Calculations on an isolated Pt adatom on H-terminated Si(100)-(2×1) (one H per dimer atom) (any adsorbate–surface reaction included) with HSE06+D3(BJ)//r2SCAN+rVV10 (remark: the same calculation in r2SCAN+rVV10 missed its lab check; it reacts with the surface, and a lower structure may well be missing) yield an E_bind vs. free atom (> 0 if bound) of 4.69 eV.
With r2SCAN+rVV10, we obtain for a single Rh adatom on TiN(111), with a full layer of O in the places of the next N, and H on one O in three (unreacted with the surface) (remark: this method missed its lab check; rests on an intact structure that is metastable against reacting with the surface; an idealized termination) an E_bind vs. free atom (> 0 if bound) of 1.76 eV.
Calculations on a single Mo adatom on the Ru(0001) surface (adsorbed without reacting with the surface) with r2SCAN+rVV10 (remark: this method missed its lab check) yield an E_bind vs. free atom (> 0 if bound) of 5.05 eV.
Calculations on one Bi atom adsorbed on the Ta-terminated side of a clean θ-TaN(0001) slab (adsorbed without reacting with the surface) with RPBE (remark: the same calculation in r2SCAN+rVV10 missed its lab check) yield an E_bind vs. free atom (> 0 if bound) of 4.06 eV.